Calculated properties

monoclinic bismuth iodide Bi$_4$I (space group C2/m), r2SCAN-optimized geometry with lattice parameters b < c < a / r2SCAN + Boltzmann transport with a constant mean free path (remark: not checked against measurements; without dispersion, so weakly bound layers or chains may lie too far apart) / transverse orbital magnetoresistance Δρ/ρ at Bλ = 100 T nm (averaged over three axes): 4.8 % / transverse orbital magnetoresistance Δρ/ρ at Bλ = 1000 T nm (averaged over three axes): 100 % / longitudinal orbital MR (three-axis average, field × mean free path = 100 T nm): 3.2 % / longitudinal orbital MR (three-axis average, field × mean free path = 1000 T nm): 57 %
trigonal silver oxide Ag$_3$O (space group P$\bar{3}$1m), r²SCAN geometry / r2SCAN + Boltzmann transport with a constant mean free path (remark: not checked against measurements; it has a gap, or nearly one, in some functional, so may be no metal) / transverse orbital magnetoresistance Δρ/ρ at Bλ = 100 T nm (averaged over three axes): 1.2 % / transverse orbital magnetoresistance Δρ/ρ at Bλ = 1000 T nm (averaged over three axes): 80 % / longitudinal orbital MR (three-axis average, field × mean free path = 100 T nm): 0.51 % / longitudinal orbital MR (three-axis average, field × mean free path = 1000 T nm): 20 %